Calculated properties

| crystal | space group | case | functional | remark | result |
|---|---|---|---|---|---|
| O-vacancy defect near the interface of an amorphous Al2O3 film on amorphous SiO2 | - | 0.9 Å into the amorphous SiO2 from interface 1, total charge 0, reaction: Si-Si + H2O → Si-OH + H-Si | HSE06 hybrid DFT | one path at one site in one model; an end point may not be fully relaxed; more than one step, with one saddle converged; not checked against measurements | saddle-point energy relative to the neutral site and H2O at infinite separation 1.89 eV |
| baddeleyite (O2Zr) | - | carbon-for-oxygen substitution paired with a silicon-for-zirconium substitution, ground-state configuration in each charge state | HSE06 hybrid DFT | the supercell may bias an open shell's anisotropy; not checked against measurements | formation energy change ΔE_form at the VBM for defect charge +3 and a -1.5% hydrostatic change in cell volume 8 meV; formation energy change ΔE_form at the VBM for defect charge +3 and a +1.5% hydrostatic change in cell volume -54 meV; strain-induced shift in formation energy under -2% in-plane biaxial strain on (001), q = +3, E_F = E_VBM -129 meV; strain-induced shift in formation energy under +2% in-plane biaxial strain on (001), q = +3, E_F = E_VBM -155 meV; formation energy relative to the unstrained crystal at -1% strain under [100] uniaxial stress, charge +3, Fermi energy at the valence band edge 22 meV; formation energy relative to the unstrained crystal at +1% strain under [100] uniaxial stress, charge +3, Fermi energy at the valence band edge -35 meV |
| antipolar orthorhombic (Pbca) ZrO2 with Mg on 3.12% of the cation sites and Ta on 6.25% of the cation sites | - | stress-free, one quasi-random Zr29Ta2MgO64 cell | r²SCAN+rVV10 | - | ECN(Ta) 6.7; average bond length l_av of Ta 2.050 Å; ECN(Zr) 6.8; average bond length l_av of Zr 2.147 Å; ECN(Mg) 6.6; average bond length l_av of Mg 2.182 Å |
| hydroxylated bixbyite Y2O3(111) (3.1 bridging OH per nm²) with adsorbed ClF3 | - | coverage 0.52 per nm², reacted: split into F2Cl (on O and Y) and F (on Y), 1 Cl-F bond opened | HSE06-D3//r²SCAN+rVV10 | not checked against measurements; other products may be lower | reactive adsorption energy E_ads vs. gas-phase adsorbate (more negative = stronger binding) -4.65 eV |
| clean Ru(0001) surface | - | one impact of a neutral 25 eV Cl atom, incidence along the surface normal, impact parameter 0.77 Å with respect to first-layer Ru and 1.30 Å with respect to Ru at 2.0 Å depth, surface temperature 0 K, depth counted downward from the top host atom | r²SCAN molecular dynamics | one trajectory, not a mean | kinetic energy (KE) of the bombarding particle after 32.3 fs 9.57 eV; kinetic energy (KE) of the bombarding particle after 40.8 fs 11.84 eV; kinetic energy (KE) of the bombarding particle after 48.3 fs 13.54 eV; kinetic energy (KE) of the bombarding particle after 55.7 fs 13.21 eV; kinetic energy (KE) of the bombarding particle after 63.2 fs 12.62 eV; kinetic energy (KE) of the bombarding particle after 70.9 fs 12.03 eV |
| reaction Ni(CH2CHCH2)(Cp)* → Ni(CH2CCH2)(Cp)* + H* on Si-terminated NiSi2(111) precovered with 15.6 Ni per nm² | - | 1.15 nm² surface supercell | rev-vdW-DF2 | - | d(C–H) at the transition state for the bond being cleaved 2.35 Å; magnitude of the imaginary frequency at the transition state in the rigid-slab approximation 131 1/cm; net Bader charge of the adsorbate at the transition state -0.80 e; ZPE correction to E_a,fwd -0.16 eV |
| Cu | Fm-3m | kink in a step parallel to the [1-10] direction on the (110) facet, no reconstruction, (10 11 -2) vicinal surface with 9.4 Å wide terraces and a kink-kink distance of 10.1 Å, average for 7-fold coordinated Cu atoms (neighbors within 3.03 Å) | GGA-PBEsol | - | atomic shift from the bulk-truncated position perpendicular to the vicinal plane (positive toward the vacuum) -0.10 Å; mean signed deviation of bond lengths from their bulk values -1.8 %; ε_d − E_F (occupied states only) -2.40 eV |
| wurtzite GaN | P63mc | B on Ga's site next to Li on Ga's site, charge -1, spin 1/2, about C1 symmetry, nucleus: Li with 3 N at 1.95 to 1.96 Å, part of the defect, 2.56 Å from the atom with the most spin | HSE06 hybrid DFT | - | smallest-magnitude principal value of the ⁷Li hyperfine tensor 0.09 MHz; intermediate-magnitude principal component of the ⁷Li HFC tensor -6.36 MHz; A(⁷Li) principal value (largest in magnitude) -6.46 MHz |
| single He atom inserted into amorphous Ru50Ta50 | - | single amorphous cell, rate-limiting saddle of the minimum-barrier percolation path, nearby Ta at 1.97, 2.08, 2.09 and 2.52 Å, without ZPE correction | RPBE on rescaled r²SCAN geometries | not checked against measurements; a site's energy may be too low, if the glass itself settled; for H in metallic glasses such barriers are mostly above the measured ones; a learned potential made the glass | activation energy for diffusion 1.37 eV |
| AlCTa2 | P6_3/mmc | vacancy-mediated migration of zirconium, from substitutional Zr on the Al sublattice plus an Al vacancy, the most stable pair having Zr on an Ta site | optB86b-vdW on r²SCAN geometries | the same calculation in r2SCAN missed its lab check; diffusion in real samples may be far faster | equilibrium-vacancy diffusion activation energy with μ_Al set to bulk Al 3.97 eV |
| RhH(CO)4 + SiF2 → Rh(SiHF2)(CO)4 (insertion, gas phase) | - | - | CCSD(T)//ωB97X-D3(BJ) | the same calculation in ωB97M-V missed its lab check on activation energies; its basis overbinds saddles with such heavy atoms, so the barrier is probably too low | ΔH‡(298 K) relative to separated reactants on the singlet surface 94.5 kJ mol⁻¹ |
| periclase (MgO) | - | nitrogen-for-oxygen substitution paired with a titanium-for-magnesium substitution, charge +1, atom: Ti with 1 N at 1.82 Å and 5 O at 2.04 to 2.25 Å, part of the defect | r²SCAN ΔSCF | such values missed their lab check, which had only other elements | Ti 2p binding energy minus that of titanium substituting for magnesium in charge state +2 -1.57 eV; initial-state Ti 2p binding-energy shift with respect to the Ti_Mg defect with charge +2 -1.73 eV; final-state screening term in ΔE_B(Ti 2p) relative to Ti_Mg(q = +2) 0.16 eV |
| otherwise clean InN(10-10) surface | - | reaction NH3(g) + Cl* → NH2* + HCl(g) (exchange with a surface group; the molecule's H atom bonds to the surface group's Cl atom, and the rest of the molecule stays on the surface) at a surface In atom, with an H-terminated N neighbour, 1.61 nm² supercell | r²SCAN+rVV10 | the saddle covers only part of the step; the saddle may be that of another motion | Bader charge on the reacting In atom in the transition state 1.60 e; Bader charge on the reacting Cl atom in the transition state -0.64 e; Bader charge on the reacting N atom in the transition state -1.11 e; Bader charge on the reacting H atom in the transition state 0.35 e |
| monoclinic HfO2 | P21/c | Sr on Hf's site next to a vacancy of O, on the O site with 3 Hf neighbours at a mean 2.08 Å, net spin 0 μB at charge +2 and 1 μB at charge +1, in a metastable form at charge +1 | HSE06 hybrid DFT | one charge is never the lowest (negative U); the carrier changes its orbital on the way; such barriers missed their lab check, and real ones can be far lower | Marcus electron-capture barrier, q = +2 0.07 eV |
| ordered Hf0.5Zr0.5O2 | P2_1 | interstitial palladium atom, ordered alloy | HSE06 hybrid DFT | a lower state may be missing; this method missed its lab check on levels | zero-phonon transition energy for hole capture by the q = 0 defect 2.94 eV; relaxation energy for hole capture in charge state 0 1.65 eV; average vibrational quantum for hole capture by a center of charge 0 42 meV; classical hole capture barrier from the configuration coordinate diagram (initial charge 0) 0.25 eV; luminescence band maximum for radiative capture of a hole by the defect with charge 0 1.29 eV; 300 K emission peak width (FWHM) for capture of a VBM hole by the 0 charge state 0.75 eV |
| Mo(110), with half a layer of O in threefold hollows (2×1) | - | one impact of a neutral 25 eV Ar atom, incident along the normal, aimed at a point 0.1 Å from the middle of the widest gap between the top atoms, on a line that passes 1.57 Å from Mo 0.1 Å below the top and 1.60 Å from Mo 0.1 Å below the top, slab at 0 K, depths below the host's highest atom, negative above it | r²SCAN molecular dynamics | one trajectory, not a mean | kinetic energy (KE) of the bombarding particle after 35.7 fs 5.15 eV; kinetic energy (KE) of the bombarding particle after 68 fs 0.41 eV; kinetic energy (KE) of the bombarding particle after 119 fs 2.16 eV; kinetic energy (KE) of the bombarding particle after 137 fs 2.48 eV; kinetic energy (KE) of the bombarding particle after 155 fs 2.64 eV; kinetic energy (KE) of the bombarding particle after 191 fs 2.66 eV |